Computed values

According to r²SCAN, TiCrAgS4 (#24) has a m*_DOS (electrons) of 0.53 m0, an effective density of states at the conduction band edge at 300 K of 9.7e+18 cm⁻³, an energy of the next same-spin conduction band above the lowest conduction band of 0.07 eV, a hole eff. mass of 0.43 m0, a hole DOS mass mdh of 0.54 m0 and a Nv at 300 K of 9.9e+18 cm⁻³. According to r²SCAN, RuMgO4 (#13) has a 46 component of the elastic stiffness tensor in Voigt notation of -18.4 GPa. According to r²SCAN+rVV10, ZnCuBa4 (#123) has a hyperbolic spectral bandwidth Δ(ħω) of 0.00 eV and an absorptive part ε2 of the interband dielectric function averaged from 800 to 2500 nm of 24. At the r²SCAN+U+rVV10 level, manganese tetrafluoride (#14) shows a 46 component of the elastic stiffness tensor in Voigt notation of -1.1 GPa. At the r²SCAN+rVV10 level, (H3O)CF3SO3 (#14) shows a mean net atomic charge of C from Bader analysis of 1.87 e, a mean net atomic charge of H from Bader analysis of 0.69 e, a mean net atomic charge of S from Bader analysis of 3.47 e, a mean net atomic charge of O from Bader analysis of -1.35 e and a mean net atomic charge of F from Bader analysis of -0.67 e. At the r²SCAN level, CuSiP2 (#122) shows a copper 3d density of states at the Fermi energy per eV per copper atom of 0.49, a silicon 3p density of states at the Fermi energy per eV per silicon atom of 0.12 and a phosphorus 3p density of states at the Fermi energy per eV per phosphorus atom of 0.76. At the r²SCAN level, Ga4Ir5Ca2 (#69) shows a calcium 3d density of states at the Fermi energy per eV per calcium atom of 0.21, an iridium 5d density of states at the Fermi energy per eV per iridium atom of 0.84, a gallium 4s density of states at the Fermi energy per eV per gallium atom of 0.052 and a gallium 4p density of states at the Fermi energy per eV per gallium atom of 0.44. According to r²SCAN, Al2Ge2O7 (#14) has a me* (⊥ bc) of 0.36 m0, an electron effective mass along the b axis of 0.41 m0 and an effective mass of electrons along the crystallographic c axis of 0.44 m0. According to r²SCAN, TiAg8Se6 (#31) has a mean net atomic charge of Ag from Bader analysis of 0.31 e, a mean net atomic charge of Ti from Bader analysis of 1.67 e and a mean net atomic charge of Se from Bader analysis of -0.69 e. At the r²SCAN level, YMgPd4 (F-43m) shows a spectral position of the reflectivity minimum of 610 nm and a reflectance R(λ_dip) of 58 %. At the r²SCAN level, ZnIrNiTi (#216) shows a plasma frequency ωp of 4.66 eV, a root-mean-square Fermi velocity of 4.07 ×10⁵ m/s, a resistivity–mean free path product (ρλ) of 9.76 ×10⁻¹⁶ Ω m² and a transport spin polarisation of 18 %. According to r²SCAN, lacunar spinel GaV4Se8 (F-43m) has a mean net atomic charge of Ga from Bader analysis of 1.05 e, a mean net atomic charge of V from Bader analysis of 1.35 e and a mean net atomic charge of Se from Bader analysis of -0.80 e. According to r²SCAN+U, Tl2ZnNiF6 (P4/mmm) has an average electron effective mass of 0.95 m0. At the r²SCAN level, RuNb5Ta2 (#55) shows an ε1 at 633 nm of -4.2 and an absorptive part ε2 of the complex permittivity for 633 nm light of 25. According to r²SCAN, Y3RuAl3Si2 (P-62m) has an electric field gradient Vzz at Al of -3.38 ×10²¹ V/m², an Al quadrupolar asymmetry parameter ηQ of 0.38, a magnitude of e²qQ/h at the Al site of 12.0 MHz, a highest NQR transition frequency for Al of 3.50 MHz, an electric field gradient Vzz at Si of -2.93 ×10²¹ V/m² and a Si quadrupolar asymmetry parameter ηQ of 0.00. According to r²SCAN, RuMoVNb (#216) has an imaginary dielectric function ε2 (interband only) at 3 eV of 26 and an imaginary dielectric function ε2 (interband only) at 5 eV of 15. At the r²SCAN level, Y2NiZn7 (P-4m2) shows an imaginary dielectric function ε2 (interband only) at 0.5 eV of 99, an imaginary dielectric function ε2 (interband only) at 0.75 eV of 49, an imaginary dielectric function ε2 (interband only) at 1 eV of 32, an imaginary dielectric function ε2 (interband only) at 1.25 eV of 21, an imaginary dielectric function ε2 (interband only) at 1.5 eV of 12 and an imaginary dielectric function ε2 (interband only) at 2 eV of 9.8. At the r²SCAN level, Pd3Ca2Sb2 (#12) shows an average volume per atom of 21.8 Å³/atom. At the r²SCAN shifted to the HSE06 gap level, PbNa4Si2S6 (#5) shows an optical absorption edge at 1 μm⁻¹ (direct transitions only) of 3.57 eV, a computed absorption threshold measured from the band-gap energy of 0.49 eV, an optical absorption edge at 10 μm⁻¹ (direct transitions only) of 3.77 eV, a 589 nm absorption coefficient due to k-conserving transitions of 0.00 per μm and a limiting efficiency of a 0.5-micrometre-thick solar cell based on the direct absorption spectrum of 1.0 %. According to r²SCAN, CuGeIrS4 (#74) has an energy separation between the two highest valence bands of 0.13 eV. At the r²SCAN+rVV10 level, GeSeF (#12) shows a B/G of 1.59, a longitudinal acoustic velocity of 2.69 km s⁻¹, a shear sound velocity of 1.58 km s⁻¹, a Debye sound velocity vD of 1.75 km s⁻¹, a T_Debye of 183 K and a minimum lattice thermal conductivity of 0.40 W m-1 K-1. At the r²SCAN level, PtNiMg4La2 (#38) shows an ε1 at 633 nm of -4.9 and an absorptive part ε2 of the complex permittivity for 633 nm light of 25. At the r²SCAN+U level, SnGa2FeO6 (#1) shows an E above hull of 63 meV per atom, a crystallographic density Dx of 6.42 g/cc and a heat of formation with spin-orbit effects included of -1.918 eV per atom. At the r²SCAN shifted to the HSE06 gap+SOC level, IrNa3H6 (#62) shows a na(589 nm) of 1.84, a refractive index nb at 589 nm of 1.84 and a refractive index along the c axis at 589 nm of 1.82.